First-principles data

1. indium gallium oxide (amorphous, 2 In per 1 Ga), O atom (bonded to 2 In and 1 Ga; 3.82 Å from the defect) at an O vacancy holding two H (charge +2; as one H on metal and a hydroxyl; the missing O was bonded to 2 In and 2 Ga; nearest metals Ga at 1.8 Å, Ga at 1.9 Å, In at 2.7 Å, In at 3.2 Å and Ga at 3.5 Å): r²SCAN (remark: not checked against measurements; a learned potential made the glass; includes a lasting rearrangement of the glass; without the cell's charged background, about 0.2 eV higher per unit of positive charge; with the core hole its sign may differ) initial-state O 1s binding energy relative to the average for oxygen in the defect-free film -0.48 eV, O 1s binding energy shift in the initial-state approximation, relative to the same atom without the defect 0.06 eV
2. gallium zinc oxide (amorphous, 2 Ga per 1 Zn), O atom (bonded to 2 Ga and 1 Zn; 3.55 Å from the defect) at interstitial H (charge -1; as H on metal; nearest metals Ga at 1.6 Å, Ga at 2.5 Å, Zn at 2.6 Å, Ga at 2.9 Å and Ga at 3.1 Å): r²SCAN (remark: not checked against measurements; a learned potential made the glass; usually not the lowest form at this charge; without the cell's charged background, about 0.2 eV higher per unit of positive charge; with the core hole its sign may differ) initial-state O 1s binding energy relative to the average for oxygen in the defect-free film -0.35 eV, O 1s binding energy shift in the initial-state approximation, relative to the same atom without the defect -0.46 eV
3. indium gallium oxide (amorphous, 1 In per 5 Ga), O atom (bonded to 1 In and 2 Ga; 3.44 Å from the defect) at an O vacancy holding one H (charge -1; as H on metal; the missing O was bonded to 1 In and 2 Ga; nearest metals Ga at 1.6 Å, Ga at 2.0 Å, In at 2.2 Å, Ga at 3.3 Å and Ga at 3.3 Å): r²SCAN (remark: not checked against measurements; a learned potential made the glass; metals trap two of the electrons, and in HSE06 such forms are almost never as stable as charge +1; without the cell's charged background, about 0.2 eV higher per unit of positive charge; with the core hole its sign may differ) initial-state O 1s binding energy relative to the average for oxygen in the defect-free film -0.04 eV, O 1s binding energy shift in the initial-state approximation, relative to the same atom without the defect -0.24 eV
4. a-InGaZnO4 (low density, 4.75 g/cc), O atom (bonded to 4 Zn; 3.68 Å from the defect) at an O vacancy holding two H (charge 0; as two H on metals; the missing O was bonded to 1 In and 3 Zn; nearest metals Zn at 1.8 Å, In at 1.9 Å, Zn at 2.0 Å, Zn at 3.2 Å and Zn at 3.2 Å): r²SCAN (remark: not checked against measurements; a learned potential made the glass; includes a lasting rearrangement of the glass; with the core hole its sign may differ) initial-state O 1s binding energy relative to the average for oxygen in the defect-free film 0.18 eV, O 1s binding energy shift in the initial-state approximation, relative to the same atom without the defect 0.16 eV
5. indium gallium oxide (amorphous, 1 In per 2 Ga), O atom (bonded to 3 Ga; 3.82 Å from the defect) at an O vacancy (charge 0; the missing O was bonded to 3 Ga; nearest metals Ga at 1.5 Å, In at 2.2 Å, Ga at 2.8 Å, Ga at 2.9 Å and Ga at 3.4 Å): r²SCAN (remark: not checked against measurements; a learned potential made the glass; with the core hole its sign may differ) initial-state O 1s binding energy relative to the average for oxygen in the defect-free film 0.60 eV, O 1s binding energy shift in the initial-state approximation, relative to the same atom without the defect 0.43 eV
6. amorphous In-Zn oxide (In:Zn = 2:1), O atom (bonded to 2 In and 2 Zn; 3.91 Å from the defect) at an O vacancy (charge 0; the missing O was bonded to 3 In; nearest metals In at 1.9 Å, In at 2.0 Å, In at 2.5 Å, Zn at 3.0 Å and Zn at 3.1 Å): r²SCAN (remark: not checked against measurements; a learned potential made the glass; with the core hole its sign may differ) initial-state O 1s binding energy relative to the average for oxygen in the defect-free film 0.28 eV, O 1s binding energy shift in the initial-state approximation, relative to the same atom without the defect 0.05 eV
7. a-InGaZnO (In:Ga:Zn = 3:2:1), O atom (bonded to 1 In and 2 Ga; 3.02 Å from the defect) at interstitial H (charge +1; as a hydroxyl; nearest metals Ga at 2.5 Å, In at 2.6 Å, In at 2.8 Å, In at 3.1 Å and In at 3.3 Å): r²SCAN (remark: not checked against measurements; a learned potential made the glass; without the cell's charged background, about 0.2 eV higher per unit of positive charge; with the core hole its sign may differ) initial-state O 1s binding energy relative to the average for oxygen in the defect-free film -0.06 eV, O 1s binding energy shift in the initial-state approximation, relative to the same atom without the defect 0.08 eV